Relaxed structures from a DFT study of a Si vacancy near the interface of Si3N4 on Si(001)

They can include metastable forms and reference structures, such as a clean host or a free molecule. Learned potentials proposed many of the starting structures, and made any amorphous part.

A periodic cell (H18N72Si162, charge -2), relaxed in HSE06:
252
Lattice="11.5491 0 0 0 11.5491 0 0.5542 0.4135 28.1478" pbc="T T T"
H 7.201 2.564 0.004
Si 6.551 8.934 0.037
N 6.864 3.531 0.051
N 11.408 5.001 0.104
N 6.532 10.622 0.12
H 0.11 5.963 0.291
N 4.04 3.941 0.466
N 4.145 0.21 0.568
Si 9.696 0.44 0.818
Si 9.922 4.54 0.985
Si 9.712 8.464 0.965
Si 2.485 3.464 1.153
Si 5.636 3.801 1.233
Si 2.538 11.519 1.245
Si 2.817 7.721 1.387
Si 5.627 11.4 1.419
Si 5.213 7.826 1.58
Si 9.95 2.353 2.239
Si 2.126 5.655 2.39
Si 9.766 6.374 2.388
Si 9.625 10.186 2.502
Si 5.972 1.908 2.598
Si 5.876 5.799 2.555
Si 2.165 9.644 2.618
Si 2.259 1.805 2.718
Si 5.704 9.673 2.961
Si 0.173 6.04 3.74
Si 0.188 2.136 3.814
Si 8.018 2.147 3.756
Si 7.874 6.037 3.81
Si 0.09 9.872 3.808
Si 3.956 5.762 3.948
Si 7.819 9.836 3.987
Si 4.128 1.918 4.091
Si 3.833 9.723 4.277
Si 0.146 0.216 5.237
Si 0.162 4.09 5.154
Si 7.92 4.061 5.161
Si 0.15 7.911 5.191
Si 7.884 0.258 5.269
Si 7.846 7.873 5.289
Si 4.029 3.909 5.361
Si 3.924 7.687 5.401
Si 3.988 0.118 5.549
Si 2.033 4.006 6.625
Si 6.012 4.007 6.615
Si 9.812 4.034 6.576
Si 9.799 7.843 6.621
Si 1.986 0.194 6.747
Si 6.005 0.178 6.737
Si 9.794 0.174 6.659
Si 1.975 7.827 6.704
Si 5.929 7.819 6.665
Si 9.79 2.136 7.999
Si 1.993 5.89 8.05
Si 5.974 5.9 8.028
Si 9.798 5.92 8.006
Si 5.971 9.749 8.033
Si 9.793 9.762 8.016
Si 1.989 2.136 8.069
Si 5.984 2.131 8.055
Si 2.012 9.771 8.059
Si 3.987 2.144 9.334
Si 3.988 5.94 9.318
Si 3.998 9.77 9.341
Si 7.904 2.13 9.429
Si 7.894 5.88 9.41
Si 7.883 9.747 9.416
Si 11.641 2.126 9.471
Si 11.649 5.84 9.475
Si 11.663 9.784 9.476
Si 3.983 0.176 10.634
Si 7.945 0.169 10.735
Si 3.968 4.064 10.714
Si 4.004 7.835 10.725
Si 11.567 0.206 10.834
Si 7.872 7.795 10.774
Si 11.703 7.795 10.788
Si 7.951 4.018 10.884
Si 11.571 3.964 10.967
Si 5.933 0.23 11.935
Si 2.071 0.228 11.998
Si 2.091 4.048 12.137
Si 5.895 4.062 12.057
Si 2.108 7.822 12.145
Si 5.912 7.818 12.123
Si 9.788 7.75 12.151
Si 9.693 0.328 12.351
Si 9.717 3.767 12.556
Si 5.989 2.119 13.345
Si 2.064 9.855 13.338
Si 5.986 9.87 13.282
Si 2.166 2.102 13.426
Si 9.784 9.749 13.352
Si 2.131 5.921 13.617
Si 5.89 5.897 13.569
Si 9.798 5.886 13.632
Si 8.239 2.064 14.043
Si 11.553 2.089 14.288
Si 4.05 10.022 14.56
Si 7.872 9.748 14.693
Si 11.696 9.797 14.717
Si 4.098 2.188 14.784
Si 7.815 5.827 14.944
Si 11.762 5.914 15.014
Si 4.033 5.921 15.11
Si 7.925 0.32 15.719
Si 11.663 0.292 15.88
Si 7.93 3.626 15.901
Si 11.749 3.717 15.995
Si 4.129 8.224 15.965
Si 4.04 0.282 16.112
Si 7.77 7.859 16.143
Si 11.85 7.988 16.237
Si 4.032 3.801 16.546
H 9.611 9.807 17.13
Si 9.714 0.69 17.193
Si 9.828 3.15 17.214
Si 1.987 0.259 17.336
Si 9.747 8.313 17.284
Si 6.108 11.752 17.276
Si 5.933 8.566 17.433
Si 2.355 8.697 17.37
Si 6.234 3.206 17.56
Si 1.82 3.308 17.675
N 6.206 10.188 18.064
N 2.1 10.269 18.221
N 1.642 1.647 18.447
N 6.33 1.559 18.409
N 2.789 7.459 18.538
N 9.831 3.988 18.831
N 5.66 7.469 18.767
H 6.963 10.151 18.754
N 6.69 4.329 18.883
N 1.357 4.523 18.91
H 6.436 6.836 18.924
H 11.595 7.201 18.874
Si 9.95 11.157 19.32
N 4.044 5.128 19.41
Si 4.194 6.864 19.393
N 11.149 9.887 19.419
Si 1.371 7.349 19.509
Si 8.257 4.064 19.62
Si 9.843 8.716 19.586
Si 11.35 4.243 19.716
Si 1.258 10.159 19.755
Si 0.801 1.371 19.994
Si 5.404 4.31 20.121
N 8.778 10.082 20.089
N 10.691 0.869 20.16
Si 6.434 1.701 20.161
Si 2.49 4.907 20.219
H 10.074 1.66 20.297
N 1.649 8.744 20.532
N 7.839 2.631 20.583
N 0.518 2.922 20.628
N 5.123 2.717 20.656
N 1.755 6.339 20.788
N 1.607 11.544 20.781
H 4.001 10.226 20.878
N 8.412 5.054 21.045
N 9.32 7.774 20.977
H 6.179 8.75 20.954
N 10.963 5.061 21.24
N 4.163 7.174 21.179
N 6.01 0.586 21.478
Si 2.583 7.722 21.508
N 5.799 5.1 21.617
H 6.541 5.784 21.572
Si 8.38 9.239 21.566
Si 9.61 6.153 21.654
N 6.651 9.255 21.703
N 3.102 4.381 21.779
N 4.008 10.416 21.88
Si 11.26 3.483 22.006
Si 8.318 3.596 21.952
Si 4.904 1.813 22.117
Si 4.301 5.694 22.172
Si 2.662 11.49 22.198
N 3.19 1.588 22.334
Si 5.723 10.599 22.264
N 9.795 2.773 22.352
H 11.602 8.716 22.432
Si 2.514 3.116 22.798
H 11.024 11.571 22.802
N 11.315 7.961 23.042
N 2.414 8.085 23.098
N 0.831 3.053 23.192
N 8.979 9.55 23.213
N 9.285 6.422 23.396
N 8.011 3.814 23.672
N 5.446 2.031 23.797
Si 9.819 8.089 23.803
N 2.098 10.857 23.783
N 10.892 11.532 23.811
N 8.232 0.95 23.861
Si 9.119 2.42 23.872
N 4.234 5.931 23.889
Si 1.115 7.434 23.924
N 6.067 10.824 23.985
N 1.375 5.795 24.098
H 4.432 7.939 24.215
Si 9.231 11.081 24.175
Si 2.667 9.266 24.286
Si 6.593 0.883 24.433
N 3.083 3.52 24.351
H 0.617 5.281 24.533
Si 8.399 5.324 24.457
Si 2.844 5.193 24.729
N 4.298 8.834 24.675
Si 12.002 2.757 24.817
Si 0.804 11.55 24.763
N 7.045 6.284 24.882
N 10.293 2.53 25.04
Si 4.464 2.782 25.049
Si 5.495 5.628 25.004
N 1.404 8.455 25.306
Si 5.561 9.774 25.267
N 1.297 1.494 25.526
N 10.096 8.406 25.534
N 5.231 4.127 25.777
N 11.953 4.087 25.897
N 8.8 10.83 25.85
N 9.111 4.879 26.001
N 11.893 10.727 26.139
N 6.574 0.998 26.182
Si 10.31 3.722 26.235
Si 11.658 9.051 26.241
N 3.926 1.72 26.303
N 6.98 8.829 26.277
Si 8.816 9.219 26.347
Si 6.769 7.062 26.434
N 2.821 5.322 26.475
N 4.753 10.571 26.509
N 5.194 6.502 26.553
Si 2.31 1.713 26.938
Si 5.037 0.622 26.997
H 4.042 10.026 26.972
Si 7.991 11.924 27.035
Si 4.445 5.046 27.062
Si 1.425 4.564 27.157
H 10.245 3.229 27.611
Si 8.584 5.075 27.675
N 7.788 6.575 27.683
Si 11.987 11.078 27.822
N 9.023 1.302 27.913
N 2.073 3.177 27.937
N 11.586 9.256 28.009
N 2.028 11.884 27.998
H 8.378 7.306 28.065
H 2.986 8.312 28.104
N 8.835 8.992 28.056

A periodic cell (H18N72Si162, charge -3, net moment 1 μB), relaxed in HSE06:
252
Lattice="11.5491 0 0 0 11.5491 0 0.5542 0.4135 28.1478" pbc="T T T"
H 7.19 2.571 -0.002
N 6.854 3.539 0.045
Si 6.55 8.938 0.045
N 11.399 5.005 0.093
N 6.525 10.627 0.116
H 0.123 5.955 0.308
N 4.035 3.941 0.462
N 4.139 0.208 0.562
Si 9.689 0.446 0.821
Si 9.918 4.547 0.99
Si 9.708 8.468 0.971
Si 2.478 3.47 1.157
Si 5.631 3.805 1.236
Si 2.531 11.521 1.245
Si 2.812 7.726 1.387
Si 5.62 11.403 1.422
Si 5.205 7.826 1.579
Si 9.947 2.362 2.24
Si 2.123 5.661 2.39
Si 9.764 6.385 2.388
Si 9.621 10.198 2.5
Si 5.963 1.912 2.599
Si 5.872 5.801 2.558
Si 2.152 9.648 2.613
Si 2.25 1.807 2.714
Si 5.696 9.673 2.959
Si 0.168 6.041 3.741
Si 0.181 2.138 3.813
Si 8.012 2.154 3.75
Si 7.871 6.041 3.808
Si 0.083 9.874 3.807
Si 3.948 5.773 3.947
Si 7.813 9.839 3.979
Si 4.116 1.928 4.086
Si 3.82 9.724 4.271
Si 0.139 0.218 5.239
Si 0.161 4.092 5.156
Si 7.916 4.066 5.162
Si 0.15 7.913 5.195
Si 7.88 0.262 5.263
Si 7.842 7.879 5.29
Si 4.019 3.916 5.363
Si 3.908 7.695 5.408
Si 3.978 0.122 5.542
Si 2.027 4.005 6.635
Si 6.004 4.016 6.614
Si 9.811 4.036 6.577
Si 9.798 7.847 6.621
Si 1.979 0.19 6.749
Si 5.995 0.184 6.729
Si 9.787 0.178 6.658
Si 1.963 7.827 6.72
Si 5.918 7.828 6.661
Si 5.972 2.136 8.047
Si 9.784 2.138 7.996
Si 5.959 5.911 8.021
Si 9.794 5.926 8.002
Si 5.96 9.756 8.027
Si 9.787 9.767 8.014
Si 1.989 2.132 8.072
Si 1.988 5.887 8.059
Si 2.002 9.775 8.069
Si 3.983 2.138 9.34
Si 3.982 5.935 9.326
Si 3.99 9.767 9.346
Si 7.893 2.137 9.418
Si 7.881 5.901 9.392
Si 7.873 9.749 9.407
Si 11.634 2.127 9.469
Si 11.641 5.844 9.481
Si 11.649 9.795 9.488
Si 3.974 0.172 10.643
Si 7.921 0.17 10.721
Si 3.96 4.056 10.723
Si 4 7.832 10.732
Si 7.866 7.804 10.775
Si 11.698 7.802 10.792
Si 11.555 0.222 10.853
Si 7.921 4.04 10.853
Si 11.563 3.963 10.968
Si 5.925 0.225 11.939
Si 2.066 0.229 12.011
Si 2.081 4.039 12.147
Si 5.888 4.057 12.06
Si 2.104 7.821 12.148
Si 5.909 7.815 12.127
Si 9.783 7.764 12.153
Si 9.653 0.329 12.35
Si 9.673 3.808 12.505
Si 6.034 2.113 13.344
Si 2.063 9.851 13.345
Si 5.988 9.864 13.287
Si 2.18 2.096 13.445
Si 9.778 9.756 13.366
Si 2.13 5.919 13.618
Si 5.893 5.892 13.571
Si 9.794 5.896 13.629
Si 8.313 2.036 13.996
Si 11.578 2.059 14.329
Si 4.052 10.018 14.566
Si 7.868 9.74 14.708
Si 11.698 9.793 14.726
Si 4.131 2.184 14.78
Si 7.818 5.815 14.947
Si 11.761 5.902 15.014
Si 4.035 5.916 15.111
Si 7.939 0.319 15.714
Si 11.684 0.273 15.91
Si 7.954 3.605 15.882
Si 11.761 3.707 16.008
Si 4.133 8.218 15.97
Si 4.05 0.28 16.115
Si 7.773 7.846 16.149
Si 11.853 7.978 16.239
Si 4.045 3.794 16.543
H 9.612 9.797 17.14
Si 9.721 0.682 17.198
Si 9.838 3.14 17.218
Si 9.75 8.303 17.287
Si 6.121 11.748 17.272
Si 5.939 8.562 17.436
Si 2.361 8.691 17.375
Si 2.003 11.798 17.351
Si 6.25 3.199 17.55
Si 1.831 3.304 17.68
N 6.215 10.185 18.066
N 2.12 10.259 18.238
N 6.34 1.554 18.408
N 1.656 1.642 18.457
N 2.793 7.452 18.545
H 6.977 10.148 18.75
N 9.838 3.984 18.834
N 5.664 7.472 18.778
N 6.699 4.324 18.878
N 1.367 4.518 18.918
H 6.443 6.845 18.941
H 11.6 7.191 18.882
Si 9.957 11.152 19.32
N 4.051 5.126 19.412
Si 4.199 6.862 19.399
N 11.156 9.881 19.423
Si 1.375 7.342 19.516
Si 8.264 4.06 19.619
Si 9.85 8.71 19.587
Si 11.357 4.239 19.718
Si 1.265 10.151 19.762
Si 0.807 1.365 19.998
Si 5.412 4.306 20.116
N 8.784 10.077 20.091
N 10.697 0.862 20.165
Si 6.438 1.698 20.158
Si 2.498 4.903 20.222
H 10.08 1.654 20.294
N 1.649 8.737 20.541
N 7.841 2.629 20.584
N 0.519 2.916 20.63
N 5.126 2.713 20.652
N 1.761 6.333 20.795
N 1.609 11.537 20.787
H 6.186 8.754 20.945
H 4.003 10.227 20.877
N 8.417 5.051 21.045
N 9.324 7.77 20.979
N 10.968 5.059 21.241
N 4.167 7.168 21.185
N 6.012 0.583 21.475
Si 2.587 7.715 21.515
N 5.805 5.094 21.614
H 6.547 5.779 21.572
Si 8.384 9.236 21.566
Si 9.614 6.149 21.656
N 6.655 9.253 21.7
N 3.108 4.374 21.78
N 4.011 10.413 21.879
Si 11.261 3.479 22.007
Si 8.319 3.594 21.952
Si 4.907 1.811 22.114
Si 4.306 5.687 22.173
Si 2.666 11.486 22.201
N 3.192 1.585 22.332
Si 5.726 10.597 22.263
N 9.796 2.772 22.353
H 11.604 8.718 22.441
Si 2.516 3.112 22.8
H 11.024 11.572 22.8
N 11.316 7.959 23.045
N 2.416 8.083 23.103
N 0.833 3.05 23.192
N 8.981 9.548 23.212
N 9.287 6.419 23.397
N 8.011 3.812 23.67
N 5.448 2.03 23.793
Si 9.82 8.088 23.807
N 2.1 10.854 23.785
N 10.893 11.53 23.809
N 8.232 0.949 23.857
Si 9.119 2.419 23.873
N 4.237 5.926 23.887
Si 1.116 7.433 23.929
N 6.069 10.822 23.982
N 1.376 5.793 24.095
H 4.436 7.938 24.209
Si 9.231 11.08 24.175
N 3.085 3.518 24.349
Si 2.669 9.263 24.293
Si 6.594 0.881 24.432
H 0.62 5.278 24.535
Si 8.399 5.321 24.458
Si 2.845 5.191 24.728
N 4.302 8.831 24.672
Si 12 2.756 24.817
Si 0.804 11.549 24.764
N 7.045 6.283 24.877
N 10.292 2.529 25.039
Si 4.465 2.779 25.049
Si 5.496 5.626 25.005
N 1.403 8.454 25.309
Si 5.566 9.771 25.267
N 1.298 1.494 25.521
N 10.094 8.407 25.534
N 5.231 4.126 25.775
N 8.796 10.83 25.846
N 11.95 4.088 25.893
N 9.108 4.876 25.999
N 11.891 10.728 26.139
N 6.572 0.998 26.177
Si 10.309 3.721 26.237
Si 11.656 9.053 26.247
N 3.926 1.716 26.297
N 6.978 8.83 26.265
Si 8.811 9.22 26.348
Si 6.769 7.066 26.429
N 2.82 5.324 26.471
N 5.194 6.501 26.548
N 4.748 10.571 26.499
Si 2.31 1.714 26.936
Si 5.035 0.619 26.996
H 4.052 10.02 26.979
Si 7.989 11.925 27.035
Si 4.443 5.046 27.063
Si 1.423 4.565 27.156
H 10.245 3.228 27.613
Si 8.582 5.078 27.678
N 7.791 6.58 27.673
Si 11.982 11.083 27.825
N 9.025 1.307 27.901
N 2.073 3.178 27.928
N 11.582 9.259 28.009
N 2.026 11.886 27.991
H 8.374 7.311 28.066
H 2.98 8.32 28.103
N 8.832 8.998 28.054
